Compound  Space group  System  Functional  Remark  Result
Ga₃AlN₃P  Pm, no. 6  Zn-for-Ga substitution (Zn_Ga) (site 1 of 3), on 1 of 12 sublattice sites  MS-B86bl  doubtful  net spin magnetic moment per cell 0.259 Bohr magnetons; largest atomic spin magnetic moment 0.031 Bohr magnetons
KCr3S5  C2/m  Cd substituting for Cr (site 1 of 4), 1 in 12  SCAN+rVV10  not the ground state  net spin magnetic moment per cell 32 Bohr magnetons; largest atomic spin magnetic moment 3.022 Bohr magnetons
TiSi₇C₈  Cm, no. 8  B-for-C substitution (B_C) (site 6 of 8), on 1 of 16 sublattice sites  DFT-PBEsol  -  net spin magnetic moment per cell 1 Bohr magnetons; largest atomic spin magnetic moment 0.261 Bohr magnetons
Li₇TaO₆  R3, no. 146  Mn-for-Li substitution (Mn_Li) (site 1 of 3), on 1 of 14 sublattice sites  DFT-PBEsol  -  net spin magnetic moment per cell 4 Bohr magnetons; largest atomic spin magnetic moment 4.107 Bohr magnetons
Ba₃SrNb₂O₉  P3̄m1, no. 164  Si-for-O substitution (Si_O) (6-fold site), on 1 of 18 sublattice sites  DFT-PBEsol  doubtful: the moment doesn't fit the electron count, so bands are partly filled on this k-mesh  net spin magnetic moment per cell 0.625 Bohr magnetons; largest atomic spin magnetic moment 0.237 Bohr magnetons
SrO₂  Cmcm, no. 63  Sc-for-Sr substitution (Sc_Sr), on 1 of 16 sublattice sites  DFT-PBEsol  -  net spin magnetic moment per cell 1 Bohr magnetons; largest atomic spin magnetic moment 0.602 Bohr magnetons
MnBiVO5  P1  Ag substituting for Mn, 1 in 4  mTASK  -  net spin magnetic moment per cell 4 Bohr magnetons; largest atomic spin magnetic moment 4.656 Bohr magnetons
Cs₂MoF₆  P3̄m1, no. 164  neutral interstitial H atom (Hᵢ), 27-atom supercell  SCAN+rVV10  -  net spin magnetic moment per cell 7 Bohr magnetons; largest atomic spin magnetic moment 2.112 Bohr magnetons
Cs₂Sr₂AsSb  P4mm, no. 99  neutral Cs on the Sr site (Cs_Sr), 24-atom supercell  DFT (LDA)  doubtful  net spin magnetic moment per cell 0.218 Bohr magnetons; largest atomic spin magnetic moment 0.075 Bohr magnetons
MgMoN2  P63/mmc  Au substituting for Mo, 1 in 8  DD-RSH-CAM  -  net spin magnetic moment per cell 1 Bohr magnetons; largest atomic spin magnetic moment 0.342 Bohr magnetons
Y₇RuI₁₂  R3̄, no. 148  Br-for-I substitution (Br_I) (site 1 of 2), on 1 of 24 sublattice sites  optB88-vdW  doubtful: the smearing may have much effect on the result  net spin magnetic moment per cell 0.004 Bohr magnetons; largest atomic spin magnetic moment 0.001 Bohr magnetons
hexagonal Mg₃BN₃  -  Ru-for-Mg substitution (Ru_Mg) (4-fold site), on 1 of 18 sublattice sites  DFT-r2SCAN  -  net spin magnetic moment per cell 4 Bohr magnetons
Mg₃HgTe₄  P4̄3m, no. 215  In-for-Hg substitution (In_Hg), on 1 of 4 sublattice sites  AM05  doubtful  net spin magnetic moment per cell 0.466 Bohr magnetons; largest atomic spin magnetic moment 0.089 Bohr magnetons
LaLuNb2O8  P2  Cl substituting for O (site 1 of 4), 1 in 16  r²SCAN+D3(BJ)  -  net spin magnetic moment per cell 1 Bohr magnetons; largest atomic spin magnetic moment 0.407 Bohr magnetons
KTe₃O₆F  R3̄, no. 148  neutral K vacancy (V_K), 44-atom supercell  r²SCAN+D4  doubtful: the moment doesn't fit the electron count, so bands are partly filled on this k-mesh  net spin magnetic moment per cell 0.557 Bohr magnetons; largest atomic spin magnetic moment 0.018 Bohr magnetons
kesterite Cu₂ZnGeTe₄  -  Nb-for-Cu substitution (Nb_Cu) (site 2 of 2), on 1 of 8 sublattice sites  SCAN+rVV10  doubtful: the moment doesn't fit the electron count, so bands are partly filled on this k-mesh  net spin magnetic moment per cell 0.763 Bohr magnetons; largest atomic spin magnetic moment 1.052 Bohr magnetons